With r2SCAN, we obtain for löllingite (iron diarsenide) a ρ of 7.59 g cm⁻³, a formation energy with respect to competing phases of -43 meV/atom and a cohesive energy of the solid of 3.60 eV/atom. As measured, it has a density of 7.48 g/cm³ (loellingite, 298 K).